| Crystal | Symmetry | System | Functional | Remark | Work function Φ [eV] |
|---|---|---|---|---|---|
| RhPt2B(100) | Pmmn, orthorhombic | 8.3 Å film | WC | doubtful: the cells may differ in a second way, such as a distortion that only some of them made, so their differences needn't come from the stated change | 5.28 |
| TiVMo2N4 | P3m1 | (11-20) surface, 7.0 Å film | DFT (PBEsol) | - | 3.85 |
| CoNi2 | C2/c | (100) surface, 8.0 Å film | r2SCAN meta-GGA | - | 4.98 |
| MgAg2Zn(110) | Fm-3m, cubic | 9.0 Å film | r2SCAN+SOC | - | 4.34 |
| ScAuSn | - | (10-10) film, about 8 Å thick (on the ordered crystal's own axes), with Cu for the outermost Au | HSE06 hybrid DFT | - | 4.29 |
| Pt3Te2(10-11) | R32, rhombohedral | 14.1 Å film | r2SCAN+SOC | - | 4.52 |
| NbW(010) | Amm2, orthorhombic | 11.2 Å film | r2SCAN meta-GGA | - | 3.84 |
| CaMgYZn | - | (110) film, about 10 Å thick, with Ba for the outermost Ca | optB88-vdW | - | 1.65 |
| CoAgAl2(100) | I-4m2, tetragonal | 9.1 Å film | HSE06 hybrid DFT | - | 4.45 |
| SrPt2ZnGe | - | (100) film, about 9 Å thick (on the ordered crystal's own axes) | BEEF-vdW | - | 3.97 |
| InSb2Se | R3m, rhombohedral | atomically thin sheet, 1 layer | DFT-LDA | doubtful | 5.53 |
| MgRh4Zn3(11-20) | R-3m, rhombohedral | 10.6 Å film | HSE06 hybrid DFT | - | 4.65 |
| EuCrO4(110) | I41/amd, tetragonal | 7.7 Å film | DFT (PBEsol) | - | 4.71 |
| YRh2Ga2 | - | (100)-oriented film, about 8 Å thick (on the ordered crystal's own axes), with Al for the outermost Ga | DFT (PBEsol) | - | 4.03 |
| InAu2Sb(110) | P4/mmm, tetragonal | 5.6 Å film | rev-vdW-DF2 | - | 4.57 |
| Nb2MoGa2(101) | P4/mbm, tetragonal | 6.2 Å film | r2SCAN meta-GGA | - | 3.92 |